Simulation summary

Formula; Symmetry; System; Theory; Remark; On-site force constant of B (softest direction) [eV/Å²]; On-site force constant of B (intermediate direction) [eV/Å²]; On-site force constant of B (stiffest direction) [eV/Å²]
zinc-blende indium phosphide; F4̄3m; boron substitutional on phosphorus (B_P), neutral, 2 unpaired electrons; HSE06; rough, as its electronic state depends on the k-points; 4.8; 4.8; 11.4